Calculated properties

Within r2SCAN+rVV10, tetragonal BaCo₂As₂ (I4/mmm) is found to have an average DOS within approximately ±0.2 eV of the Fermi level of 0.752 states/eV per atom, a degree of spin polarisation around EF of 33.01 % and a largest local magnetic moment (spin contribution) of 0.399 Bohr magnetons.
Within PW91, η-AuSn4 (Ccce) is found to have an average DOS within approximately ±0.2 eV of the Fermi level of 0.451 states/eV per atom.
Within GGA-PBE, the (110) surface of Ti3Nb2N5 (I4/mmm) (4.3 Å film) is found to have an average DOS within approximately ±0.2 eV of the Fermi level of 0.612 states/eV per atom.
Within LDA, the (001) surface of MnP-type CrP (11.8 Å thick film) (remark: doubtful) is found to have an average DOS within approximately ±0.2 eV of the Fermi level of 1.006 states/eV per atom.
tetragonal PtNiCuAl₃ (P4mm) was studied in r²SCAN, where its average DOS within approximately ±0.2 eV of the Fermi level equals 0.279 states/eV per atom.
The (100) surface of orthorhombic TiNiSi₂ (Pmn2₁) (5.7 Å thick film) was studied in r²SCAN, where its average DOS within approximately ±0.2 eV of the Fermi level equals 0.682 states/eV per atom.
The (100) surface of Fe2Ni3 (C2/m) (3.6 Å film) was studied in GGA-PBEsol (remark: doubtful: the k-mesh, or the interpolation on it, may be too coarse), where its average DOS within approximately ±0.2 eV of the Fermi level equals 1.035 states/eV per atom and its degree of spin polarisation around EF equals -64.51 %.
The (110) surface of orthorhombic PdNi₃ (Pmmm) (8.3 Å thick film) was studied in r²SCAN, where its average DOS within approximately ±0.2 eV of the Fermi level equals 1.092 states/eV per atom, its degree of spin polarisation around EF equals -74.88 % and its largest local magnetic moment (spin contribution) equals 0.940 Bohr magnetons.
Within r2SCAN+D3(BJ)-ATM+SOC, an atomically thin sheet of 6R-TaS₂ (number of layers: 2) is found to have an average DOS within approximately ±0.2 eV of the Fermi level of 0.560 states/eV per atom.
Within LDA, an atomically thin sheet of hexagonal TaSe₂ (P6₃/mmc) (number of layers: 2) is found to have an average DOS within approximately ±0.2 eV of the Fermi level of 0.787 states/eV per atom.
Within GGA-PBE, the (112̄0) surface of trigonal NbSiC₂ (P3m1) (8.0 Å thick film) is found to have an average DOS within approximately ±0.2 eV of the Fermi level of 0.342 states/eV per atom.
Within GGA-PBE, the (10-10) surface of HfTi2N3 (P-3m1) (8.0 Å film) is found to have an average DOS within approximately ±0.2 eV of the Fermi level of 0.515 states/eV per atom.
tetragonal YCo₂B₂ (I4/mmm) was studied in GGA-PBE, where its average DOS within approximately ±0.2 eV of the Fermi level equals 0.340 states/eV per atom.
Within LDA, fcc Ni is found to have an average DOS within approximately ±0.2 eV of the Fermi level of 1.772 states/eV per atom, an average vF of 2.716 10⁵ m/s, a degree of spin polarisation around EF of -79.66 % and a largest local magnetic moment (spin contribution) of 0.645 Bohr magnetons. Measurements on it find an ordered moment of 0.6 μB (fcc, for Ni, 0 K, neutron diffraction).
A thin film exposing the (0001) face of VSi₂ (thickness ~8 Å, Ta replacing the outermost V atoms) was studied in r²SCAN, where its average DOS within approximately ±0.2 eV of the Fermi level equals 0.675 states/eV per atom.
Within LDA (VWN), an atomically thin sheet of monoclinic TiSnSe₄ (P2/m) (number of layers: 2) is found to have an average DOS within approximately ±0.2 eV of the Fermi level of 0.237 states/eV per atom.
Within GGA-PBEsol, the (110) surface of B2 MgY (13.4 Å thick film) is found to have an average DOS within approximately ±0.2 eV of the Fermi level of 1.279 states/eV per atom.
An atomically thin sheet of monoclinic NbWS₂Se₂ (Cm) (number of layers: 3) was studied in GGA-PBEsol, where its average DOS within approximately ±0.2 eV of the Fermi level equals 0.529 states/eV per atom.
Within LDA, the (11-20) surface of Pt2NiCuAl5 (P3m1) (8.1 Å film) is found to have an average DOS within approximately ±0.2 eV of the Fermi level of 0.525 states/eV per atom.
The (112̄0) surface of hexagonal AgAl (P6̄m2) (5.8 Å thick film) was studied in GGA-PBE (remark: doubtful), where its average DOS within approximately ±0.2 eV of the Fermi level equals 0.337 states/eV per atom.
Within GGA-PBE, nickeline (NiAs) (P63/mmc) is found to have an average DOS within approximately ±0.2 eV of the Fermi level of 0.598 states/eV per atom and an average vF of 5.244 10⁵ m/s.
The (001) surface of HfGa2-type TiAl₂ (6.1 Å thick film) was studied in GGA-PBE (remark: doubtful), where its average DOS within approximately ±0.2 eV of the Fermi level equals 0.433 states/eV per atom.
A thin film exposing the (010) face of TiRe (slab thickness ca. 9 Å, Miller indices {110} referred to the underlying cubic lattice) was studied in RPBE, where its average DOS within approximately ±0.2 eV of the Fermi level equals 1.227 states/eV per atom.
Within LDA, the (001) surface of orthorhombic TaW₂Si₆ (Fmmm) (13.8 Å thick film) is found to have an average DOS within approximately ±0.2 eV of the Fermi level of 0.479 states/eV per atom.